Computed values

Formula, Symmetry, Functional, Bulk modulus [GPa]
TlAlPAs, "P3m1, no. 156", r2SCAN meta-GGA, 64